Calculated properties

1. Au2C in P63/mmc: MS-B86bl volume 14.3 Å3/atom
2. LaY3O8 in Cm: HSE06+BSE (remark: doubtful) binding energy of the first direct exciton 1.722 eV, excitation energy of the lowest-lying bright excitonic state 3.610 eV, BSE refractive index at 589 nm 1.995
3. CdCuOS in P4/nmm, under biaxial strain of -1.5% in the (100) plane: SevenNet-0 (machine-learned potential) lowest zone-center optical phonon frequency (negative if imaginary) 27.74 cm^-1
4. Sr2OIBr in Ima2, under biaxial strain of +1.5% in the (100) plane: vdW-DF-cx volume 29.9 Å3/atom
5. NaZnAs in P-6m2: hybrid DFT (HSE06) volume 23.0 Å3/atom
6. Na2MoBr6 in R-3: DFT (r2SCAN) density of states N(E) averaged over approximately E_F ± 0.2 eV 0.373 states/eV per atom, spin polarization near the Fermi level 100 %, maximum local spin moment 1.686 μB
7. MgCdZnSe3 in P1: hybrid DFT (HSE06) calculated bandgap energy 2.45 eV
8. VInAsF6 in P3: hybrid DFT (HSE06) (remark: without LO-TO splitting) highest Γ-point phonon frequency 590 cm^-1
9. Bi4O7 in P-1, +3% biaxial (100) strain at constant perpendicular cell length: DFT (r2SCAN) energy difference ΔE with respect to the unstrained lattice 15.44 meV/atom, avg. in-plane stress (+ = tension) 4.751 GPa
10. MoZn4 in Im-3m: TM density of states N(E) averaged over approximately E_F ± 0.2 eV 0.622 states/eV per atom, spin polarization near the Fermi level -33.76 %, maximum local spin moment 1.233 μB
11. ScNiCu in Cmcm: DFT (PBEsol) formation enthalpy -0.38 eV per atom
12. TaNb2 in Cmmm: hybrid DFT (HSE06) calculated bandgap energy 0.00 eV
13. Ti2PtCuAl4 in Amm2: DFT (r2SCAN) calculated bandgap energy 0.00 eV
14. Cd3S2Se in Cmc21: hybrid DFT (HSE06) calculated minimum vertical band gap 1.975 eV
15. ZrNbP2 in R3m: DFT (PBEsol) density of states N(E) averaged over approximately E_F ± 0.2 eV 0.582 states/eV per atom, average Fermi velocity 4.020 10⁵ m/s, Hill-averaged shear modulus G_H 80.59 GPa, Young's modulus E in the Hill approximation 208.2 GPa, C11 251.9 GPa, C12 89.39 GPa
16. ZrAuAl in F-43m: rMGGAC hole conductivity effective mass (directional harmonic mean) 0.295 mₑ
17. InSiO3 in P-31m: PBE0-1/3 C44 46.96 GPa, Γ-point frequency of the computational cell's topmost phonon branch 916.5 cm^-1, Hill-averaged Poisson ratio 0.304, speed of sound (longitudinal, polycrystalline) 6.882 km/s, polycrystalline shear wave velocity 3.654 km/s, Debye temperature Θ_D from the average sound velocity 512.5 K
18. Al7P4As3 in R3m: DFT (r2SCAN) static dielectric constant 9.8
19. CaRhSi in P4/nmm: hybrid DFT (HSE06) density of states N(E) averaged over approximately E_F ± 0.2 eV 0.398 states/eV per atom, Hill-averaged shear modulus G_H 50.72 GPa, Young's modulus E in the Hill approximation 122.0 GPa, C11 185.7 GPa, C12 66.83 GPa, C13 45.45 GPa
20. InAl2As3 in Pmn21: DFT (r2SCAN) B_0 70 GPa
21. CoAlSi in P4/nmm: PBEsol+DMFT maximum dynamically screened moment of a d shell in the paramagnetic state 0.195 μB, instantaneous d-shell moment (maximum over sites) 1.327 μB, quasiparticle mass enhancement factor m*/m_b 1.326
22. Hg2MnZnS2Se2 in Cm: PET-OMat-S (machine-learned potential) (remark: not the ground state) B_0 50 GPa
23. PbGeP2 in I-42d: PET-OMAD-S (machine-learned potential) (remark: without LO-TO splitting) highest Γ-point phonon frequency 369 cm^-1
24. Ag3Ga in Pm-3m: vdW-DF3-opt1 volume 16.7 Å3/atom